DFT results

Calculations on a sheet of Bi3SbSe3Te3 [Cm] (2 layers) with HSE06 (remark: doubtful) yield an electron affinity χ of 4.60 eV.
Calculations on the point defect Se<sub>Cl</sub> in a sheet of chromium(III) oxychloride (CrOCl) (Se doping level: 25%) with HSE06 (remark: doubtful) yield an electron affinity χ of 5.20 eV.